## Sn5W8O22 (P6_3/m, No. 176)
r2SCAN results
shear modulus: 40 GPa
Young's modulus: 102 GPa

## B2 YCd
PBEsol results
logarithmic mean energy of the phonons that couple: 9.9 meV
London penetration depth without defects: 58 nm
coherence length without defects: 1606 nm
product of λ and the phonons' mean square energy: 64 meV²

## MgCdZn2O4 (I-42m, No. 121)
r2SCAN results
formation energy: -1.80 eV/atom

## corundum (Al2O3)
r²SCANh results
magnetic moment: 0.00 μB/atom

## Ca3Au2Bi (Pnma, No. 62)
r²SCAN+rVV10 results
magnetic moment: 0.00 μB/atom

## CaLaFeSbO6 (P2_1, No. 4)
r²SCAN+U, with HSE06's ε∞ results
static dielectric constant: 17.5

## Ho3Pd3Ga8 (Immm, No. 71), (123) slab
r2SCAN results
surface energy: 1.27 J/m2

## Sr2Sc2(B2O5)(BO3)2 (P-1)
r2SCAN results
formation energy: -3.17 eV/atom

## BeZnSn2As4 (I-4, No. 82)
Boltzmann equation in r²SCAN results
ratio of the best direction's lattice thermal conductivity to the worst's at 300 K by the Boltzmann equation in r2SCAN: 1.16
lattice thermal conductivity in its worst direction at 300 K by the Boltzmann equation in r2SCAN: 16.63 W/(m K)
mean width of the phonons, as a share of their frequency, in r2SCAN at 300 K: 0.4 %
mean lattice thermal conductivity at 300 K by the Boltzmann equation in r2SCAN: 18.39 W/(m K)

## NaAsTe2 (C2, No. 5), (10-1) slab
r²SCAN+rVV10 results
surface energy: 0.30 J/m2

## Li2Y4InGe4 (C2/m, No. 12)
r2SCAN results
volume: 21.4 Å³/atom

## Ho2O2S (P-3m1, No. 164), (01-11) slab
r²SCAN+rVV10 results
surface energy: 1.04 J/m2